Within DFT (PBEsol), Ti₂NiAg (space group No. 123) is found to have an E_f of -0.16 eV per atom.
SrMgZnAl (space group No. 216) (under 1.5 GPa pressure) was studied in r2SCAN meta-GGA (remark: without LO-TO splitting), where its maximum zone-center phonon frequency (no LO-TO splitting) equals 230 cm-1.
Within r2SCAN meta-GGA, Sc4NiIr3 (space group I4/mmm) is found to have an E_f of -0.99 eV per atom.
CaMgGe (space group P63/mmc) was studied in HISS, where its bulk modulus B0 equals 43 GPa.
tetragonal barium peroxide was studied in r2SCAN meta-GGA, where its computed band gap Eg equals 2.69 eV.
Within r2SCAN meta-GGA, NiCrF₆ (space group No. 148) is found to have a mean atomic volume of 11.4 Å3/atom.
Within HSE06+BSE, yttrium niobate (YNbO₄) (space group No. 13) is found to have a binding energy of the first direct exciton of 1.081 eV, a lowest optically allowed excitonic transition energy of 4.775 eV and a n(589 nm) with excitonic effects of 2.240.
Within DFT (PBEsol), Pt3Cd (space group P-6m2) is found to have a mean atomic volume of 15.8 Å3/atom.
Within MACE-MPA-0 (machine-learned potential), MgCd₂ZnS₃O (space group No. 6) is found to have a shear modulus (VRH average) of 19.89 GPa, a Young's modulus (Voigt–Reuss–Hill average) of 53.85 GPa, a max. Γ phonon freq. (computed cell) of 476.9 cm-1, an excess enthalpy over a mechanical mixture of Pm MgCd₂ZnO₄ and Pm MgCd₂ZnS₄ of 44.25 meV atom⁻¹, a Poisson's ratio (Voigt–Reuss–Hill average) of 0.353 and a speed of sound (longitudinal, polycrystalline) of 4.575 km s⁻¹.
Within MACE-MPA-0 (machine-learned potential), AlHf₄N₄ (space group No. 87) (under 8 GPa pressure) is found to have a mean atomic volume of 11.9 Å3/atom.
Within HSE06 hybrid DFT, CsNaCdO₂ (space group No. 12) is found to have a computed smallest valence-to-conduction band gap at the same k-point of 2.690 eV.
HfZr₃N (space group No. 221) was studied in r2SCAN meta-GGA, where its density of states N(E) averaged over approximately EF ± 0.2 eV equals 0.837 states/eV per atom, its shear modulus (VRH average) equals 77.87 GPa, its Young's modulus (Voigt–Reuss–Hill average) equals 197.6 GPa, its C11 equals 221.1 GPa, its C12 equals 102.8 GPa and its C44 equals 93.59 GPa.